First-principles data

Within r²SCAN+rVV10, Bi3OBr7 (P3m1) is found to have a computed least direct gap with spin-orbit coupling of 1.96 eV.

Ag3SbTe4 (C2/m) was studied in r²SCAN+rVV10, where its density equals 7.58 g/cm³.

Nb6VPt (Pm-3) was studied in r2SCAN, where its colour CIELAB (L*) equals 85, its colour CIELAB (a*) equals -1, its colour CIELAB (b*) equals 5 and its colour CIELAB (C*) equals 5.

V4AlSiC2 (P-6m2) was studied in r2SCAN, where its wavelength (dip in reflectance) equals 550 nm and its reflectance (dip in reflectance) equals 43 %.

LaCeS2F2 (P4mm) was studied in r2SCAN, where its volume equals 18.8 Å³/atom.

Within r²SCAN + spin-orbit coupling, HgAsBr (P21/m) is found to have a valence spin splitting of 0.00 meV, a valence spin splitting coefficient α of 0.00 eV Å, a conduction spin splitting of 0.00 meV and a conduction spin splitting coefficient α of 0.00 eV Å.

Be3P2 (P42/nmc) was studied in r²SCAN shifted to the HSE06 gap, where its computed onset above band gap equals 1.16 eV, its onset of direct absorption at 10 per μm equals 3.05 eV, its direct absorption at 589 nm equals 0.13 per μm and its efficiency of an ideal solar cell 0.5 μm thick by direct absorption equals 7.2 %.

Within r2SCAN, NiRh2Cu6 (P-1) is found to have an elastic constant (C44) of 75.1 GPa, an elastic constant (C55) of 74.1 GPa, an elastic constant (C66) of 55.8 GPa, an elastic constant (C14) of -7.7 GPa, an elastic constant (C15) of 15.4 GPa and an elastic constant (C16) of 27.9 GPa.

Within r2SCAN, Ti2FeRh9 (P4/mmm) is found to have a bulk modulus of 250 GPa.

Ca2PdSn8 (P4/mmm) was studied in r2SCAN, where its nearest neighbours (Pd–Sn) equals 2.84 Å, its nearest neighbours (Sn–Sn) equals 3.10 Å and its nearest neighbours (Ca–Sn) equals 3.34 Å.

Within r²SCAN+U, Ba3Fe2O6 (I4/mmm) is found to have a net moment of 0.00 μB/atom.

Ta2V3Ir (P63/mmc) was studied in r2SCAN, where its colour CIELAB (L*) equals 82, its colour CIELAB (a*) equals -2, its colour CIELAB (b*) equals 2 and its colour CIELAB (C*) equals 2.

Mg14FeSn (P-6m2) was studied in r2SCAN, where its nearest neighbours (Mg–Fe) equals 3.03 Å, its nearest neighbours (Mg–Mg) equals 3.06 Å and its nearest neighbours (Mg–Sn) equals 3.14 Å.

Gd2TiO5 (P21/c) was studied in r2SCAN, where its bulk over shear modulus equals 3.07, its longitudinal sound speed equals 5.05 km/s, its transverse sound speed equals 2.41 km/s, its mean sound speed equals 2.71 km/s, its Debye temperature equals 331 K and its minimum lattice thermal conductivity equals 0.93 W/(m K).

Y3MgIr2PtZn2 (Amm2) was studied in r2SCAN, where its volume equals 19.6 Å³/atom.

BaAu6Ge3 (R3) was studied in r2SCAN, where its interband ε2 (0.5 eV) equals 83, its interband ε2 (0.75 eV) equals 41, its interband ε2 (1 eV) equals 36, its interband ε2 (1.25 eV) equals 29, its interband ε2 (1.5 eV) equals 25 and its interband ε2 (2 eV) equals 24.